Calculated properties

MoSSe bilayer halfway between AbA BcB and AbA CaC stacking, lower layer Se-Mo-S and upper layer S-Mo-Se from the bottom, 1 GPa out-of-plane compression, bottom-to-top site notation, anions capitalized by r2SCAN+rVV10 (remark: not checked against measurements) → H − H(AbA BcB) 21.82 meV per unit cell, interlayer spacing d (between the facing atomic planes) 3.048 Å